Calculated properties

| crystal | symmetry | case | experimental value | theory | remark | result |
|---|---|---|---|---|---|---|
| cubic ordered AlSb0.75P0.25 | P-43m, no. 215 | - | - | DFT-r2SCAN | - | lowest zone-center optical phonon frequency (negative if imaginary) 76.31 cm^-1 |
| rhombohedral KNbS3 | R3m, no. 160 | - | - | DFT-PBE | - | formation energy from the elements -1.16 eV/atom |
| tetragonal LuSiGeNbO8 | I-4m2, no. 119 | at 8 GPa | - | DFT-PBE | without LO-TO splitting | ω_max(Γ) 1047 cm^-1 |
| LiCo3Fe3Ge4 | R3m | +1% biaxial strain in the (11-20) plane | - | DFT-PBE | - | magnetic moment 0.54 μ_B/atom |
| monoclinic PtNi3GeSi3 | Pm, no. 6 | - | - | DFT-r2SCAN | - | electronic DOS in a window of about ±0.2 eV centered on the Fermi energy 0.308 states/eV per atom |
| orthorhombic InNa3Se2 | Pmmm, no. 47 | - | - | MACE-MPA-0 (machine-learned potential) | - | formation energy from the elements -0.64 eV/atom |
| trigonal Fe3Mn6GeSi2 | P-3m1, no. 164 | - | - | DFT-PBEsol | - | formation energy from the elements -0.25 eV/atom |
| SrAl2SnO6 | P4/mmm | - | - | SevenNet-l3i5 (machine-learned potential) | - | V/N 10.7 Å3/atom |
| rhombohedral PbLa2SnO6 | R3, no. 146 | - | - | rSCAN | doubtful: it includes the strain energy of another functional's geometry | formation energy from the elements -2.64 eV/atom |
| monoclinic HfPtSe4 | C2/m, no. 12 | +1% biaxial strain in the (100) plane | - | r2SCAN+rVV10 | - | distance from selenium to the furthest atom in its first coordination sphere 2.676 Å; ε_⊥ (normal to the (100) plane) -0.774 % |
| tetragonal NdAlSi | I4_1md, no. 109 | -1.5% biaxial strain in the (001) plane | - | PET-OMat-S (machine-learned potential) | - | strain energy E_s 4.473 meV/atom; mean in-plane stress σ_∥ (positive = tensile) -2.244 GPa |
| rhombohedral Li8PbO6 | R-3, no. 148 | +4.5% shear strain between [1-100] and [0001] | - | DFT-PBEsol | doubtful | orientationally averaged effective hole mass (harmonic average) 1.607 m_0 |
| MgPbZrHfO6 | I-4 | - | - | HSE06@PBE | - | calculated energy gap 4.60 eV |
| marcasite FeS2 | Pnnm | +0.8% uniaxial strain along [001] | - | GW (G₀W₀@PBE) | - | calculated direct gap E_g,dir 1.078 eV |
| MgCdZn2O4 | P3m1 | -2% uniaxial strain along [1-100] | - | CHGNet 0.3.0 (machine-learned potential) | - | strain energy E_s 1.328 meV/atom; uniaxial normal stress (compression negative) -1.440 GPa |
| trigonal Ge2Sc2Te5 | P-3m1, no. 164 | +0.75% uniaxial strain along [0001] | - | rev-vdW-DF2 | - | strain energy E_s 0.189 meV/atom; uniaxial normal stress (compression negative) 0.319 GPa |
| monoclinic Pb3P2O8 | C2, no. 5 | - | - | DFT-PBEsol | - | electron band mass 0.73 m_0 |
| orthorhombic AlB5N6 | Amm2, no. 38 | - | - | DFT (LDA) | - | calculated direct gap E_g,dir 2.882 eV |
| monoclinic SnGeSiN4 | Pm, no. 6 | - | - | PET-OMAD-S (machine-learned potential) | - | lowest zone-center optical phonon frequency (negative if imaginary) 75.51 cm^-1 |
| orthorhombic Pb2OBr2 | Cmmm, no. 65 | - | - | SevenNet-0 (machine-learned potential) | without LO-TO splitting | ω_max(Γ) 316 cm^-1 |
| TiZrS2Se2 | P3m1 | - | - | DFT (LDA) | doubtful: it includes the strain energy of another functional's geometry | formation energy from the elements -1.40 eV/atom |
| hexagonal CaW6O18 | P6/mmm, no. 191 | - | - | DFT-PBEsol | - | V/N 14.4 Å3/atom |
| hexagonal LaZn3Si2 | P6/mmm, no. 191 | - | - | DFT-PBE | - | V/N 18.6 Å3/atom |
| 4H-SiC | P6_3mc, no. 186 | -2.4% biaxial strain in the (0001) plane | unstrained SiC (cubic, F-43m): smallest direct gap 6.0 eV (300 K) | HSE06@PBE | - | calculated direct gap E_g,dir 4.312 eV |